## oxygen vacancy near the interface between a HfO2/SiO2 stack and Si0.75Ge0.25(001) strained to the silicon lattice, 0.3 Å into the Si0.75Ge0.25 from interface 1, the upper (001) face of Si0.75Ge0.25 against SiO2, total charge 0, reaction: Si-Si + HF → Si-F + H-Si
HISS results
remark: one path at one site in one model; not checked against measurements
activation energy of the forward reaction: 1.41 eV
backward barrier: 1.91 eV
reaction energy: -0.50 eV

## reaction CH3* → CH2* + H* on Al-terminated θ-CuAl2(001) precovered with 8.2 CH3 per nm², slab cell with a surface area of 1.46 nm²
rev-vdW-DF2 results
remark: this method missed its lab check on clean surfaces' barriers; the surface itself rearranges; the layer rearranges into a higher form than its reference, and a lower one may exist
E_TS − E_IS, with the adsorbed reactant as initial state: 1.71 eV
E_TS − E(separately adsorbed products): 1.54 eV
transition-state energy relative to that on the clean surface, both referenced to the gas phase: 1.23 eV